formula, case, functional, remark, "bulk-to-segregation-site energy difference for the solute, substitutional in bulk CuAl2 as reference (negative = exothermic segregation) [eV]"
Cu substitution for Al at the (112)[1-10] symmetric tilt GB in CuAl2 (θ phase), "substituting on the most compressed Al site, one antisite atom per 0.83 nm²", r²SCAN, not checked against measurements, -0.73